Task: estimate the DFT-r2SCAN result for cubic Sr12RuGe3H6O4 (space group Im-3).
Answer: shear modulus 41 GPa and Young's modulus 98 GPa

Q: What does r²SCAN+rVV10 give for monoclinic TlScO2(OH)2 (space group Pm)?
A: The shear modulus is 28 GPa and the Young's modulus is 75 GPa.

Q: What does DFT-r2SCAN give for half-Heusler HfIrAs (space group F-43m)?
A: The shear modulus is 66.4 GPa and the Young's modulus is 177 GPa.

Task: estimate the DFT-r2SCAN result for tetragonal TmTa2Pt15Sn2 (space group P4/mmm).
Answer: shear modulus 76 GPa and Young's modulus 205 GPa

Q: What does DFT-r2SCAN give for monoclinic Au2GeP3 (space group P2/c)?
A: The shear modulus is 39 GPa and the Young's modulus is 102 GPa.

Task: estimate the r²SCAN+rVV10 result for RbScTe2 (space group R-3m).
Answer: shear modulus 20 GPa and Young's modulus 51 GPa

Q: What does DFT-r2SCAN give for trigonal MgZn2N2 (space group P-3m1)?
A: The shear modulus is 66 GPa and the Young's modulus is 172 GPa.

Task: estimate the r²SCAN+rVV10 result for calcite-type AlBO3.
Answer: shear modulus 156 GPa and Young's modulus 381 GPa